Calculated properties

At the rev-vdW-DF2 level, SiHF3 adsorbed on Pt(111) (remark: some starts fell apart, so it may be short-lived) shows a length of the F–Si bond in the adsorbed state of 1.59 Å and a length of the Si–H bond in the adsorbed state of 1.47 Å.